Formula  Functional  Remark  Shortest adsorbate-surface Mo-Mo bond length [Å]  Shortest N–Mo bond length between adsorbate and surface [Å]  Shortest O–Mo bond length between adsorbate and surface [Å]  r(Mo–O) within the adsorbate [Å]  r(N–O) within the adsorbate [Å]
Mo(NO) adsorbed on Mo(110)  rev-vdW-DF2  a ligand is bound by another atom than usual; some starts fell apart, so it may be short-lived  2.35  2.03  2.15  2.15  1.43